compound  space group  case  functional  remark  log₁₀(N<sub>vac</sub>/N<sub>host</sub>) for a trapped F fraction of 0.5 at T = 100 °C  log₁₀(N<sub>vac</sub>/N<sub>host</sub>) for a trapped F fraction of 0.5 at T = 400 °C  log₁₀(N<sub>vac</sub>/N<sub>host</sub>) for a trapped F fraction of 0.5 at T = 800 °C
niobium carbide (NbC)  Fm-3m, No. 225  fluorine trapped by the carbon vacancy  r²SCAN  not checked against measurements  -54.7  -29.9  -18.4